Simulation summary

Calculations on Ba4Zr3TiO12 [P4/mmm] with r²SCAN yield an effective mass of electrons in the (001) plane of 0.55 m0. Calculations on AgPS2 [R-3] with HSE yield a theoretical band gap E_g of 2.7 eV.